We ran r2SCAN+rVV10//rev-vdW-DF2 on NiCl* + H* → Ni* + HCl* on an Si-terminated NiSi2(111) slab (remark: this method puts whole depositions too far uphill) and found that its reaction energy (each species adsorbed separately) is 1.35 eV.
We ran r2SCAN+rVV10//rev-vdW-DF2 on scission of surface-bound SiH2CH3 into surface-bound CH3 and SiH2 on the Ni/Si termination of NiSi(111) (remark: not checked against measurements) and found that its reaction energy (each species adsorbed separately) is -0.56 eV.
When the reaction Ni(CH3N(CH3)CH2CHN(CH3)CH3)Cl2* → NiCl2* + CH3N(CH3)CH2CHN(CH3)CH3* on Ni-terminated δ-Ni2Si(100) (axes b < a < c) is calculated with RPBE//rev-vdW-DF2 (remark: this method puts whole depositions too far uphill), the reaction energy (each species adsorbed separately) is -0.65 eV.
When the reaction O-H* + HfCp(NMe2)3 → O-Hf(NMe2)3* + CpH (HfCp(NMe2)3 = (cyclopentadienyl)tris(dimethylamido)hafnium) on β-Si3N4(0001) with 6.0 OH and 6.0 NH per nm² (1.50 nm² cell) is calculated with HSE06-D3(BJ)//r2SCAN+rVV10 (remark: not checked against measurements; the slab has a lower form), the reaction energy (from the separated reactants to the separated products) is -0.87 eV.